Calculations on NiPdSi2 (P21/m) (with the lattice vectors of PtPdSi2) with DFT-PBE yield a density of states within about 0.2 eV of the Fermi level of 0.342 states/eV per atom.
With DFT-PBEsol, we obtain for Ti2HfMoC4 (C2/m) a density of states within about 0.2 eV of the Fermi level of 0.326 states/eV per atom.
Calculations on PtNiCo2 (P4mm) with DFT-PBEsol yield a density of states within about 0.2 eV of the Fermi level of 1.165 states/eV per atom, a mean Fermi velocity of 2.200 10⁵ m/s, a spin polarisation near the Fermi level of -74.98 %, a largest spin moment on one atom of 1.844 μB, a Drude plasma energy (mean over directions) of 5.260 eV and a Drude plasma energy (in the basal plane) of 5.053 eV.
Calculations on PdNi2Si6 (I4/mmm) (at 4.5 GPa) with DFT (LDA) yield a density of states within about 0.2 eV of the Fermi level of 0.307 states/eV per atom.
Calculations on TiNbO4 (Cmmm) ((001) biaxial strain, ε = +3%) with DFT-PBE yield a density of states within about 0.2 eV of the Fermi level of 0.485 states/eV per atom.
Calculations on CsSrWNbO6 (F-43m) with DFT-r2SCAN yield a density of states within about 0.2 eV of the Fermi level of 0.245 states/eV per atom.
With PW91, we obtain for Ta3NbC4 (Cmmm) ((001) biaxial strain, ε = +3%) a density of states within about 0.2 eV of the Fermi level of 0.343 states/eV per atom.
Calculations on simple cubic elemental silicon with DFT-PBE yield a density of states within about 0.2 eV of the Fermi level of 0.433 states/eV per atom, a mean Fermi velocity of 13.20 10⁵ m/s, a shear modulus (Hill average) of 28.27 GPa, a Young's modulus (Hill average) of 77.66 GPa, an elastic constant C11 of 203.5 GPa and an elastic constant C12 of 51.61 GPa. As measured, Si (Fd-3m) has a shear modulus of 66.2 GPa and a Young's modulus of 169 GPa (single crystal, bulk crystal).
With DFT (LDA), we obtain for Ge2As2STe4 (Cm) (with the lattice vectors of Ge2In2STe4) a density of states within about 0.2 eV of the Fermi level of 0.347 states/eV per atom.
With r2SCAN+SOC, we obtain for LiAu2Sb2 (I4/mmm) a density of states within about 0.2 eV of the Fermi level of 0.250 states/eV per atom.
With SCAN, we obtain for SiZrSnS6 (P3m1) a density of states within about 0.2 eV of the Fermi level of 0.299 states/eV per atom.
With PW91, we obtain for CaF2-type cobalt disilicide a density of states within about 0.2 eV of the Fermi level of 0.339 states/eV per atom and a mean Fermi velocity of 7.551 10⁵ m/s.